According to PBE, TaWCN [P3m1] (1 + 1 superlattice) (remark: doubtful: it includes the strain energy of another functional's geometry) has a formation energy of -0.1 eV/atom.
At the r2SCAN level, Hg2PbZnS2Te2 [#156] ((1+1) SL) shows a formation energy of -0.3 eV/atom.
According to PBE, BiNaTeSe [#156] ((2+2) SL) has a formation energy of -0.5 eV/atom.
According to PBE, Cd2ZnSe2Te [Imm2] has a formation energy of -0.6 eV/atom.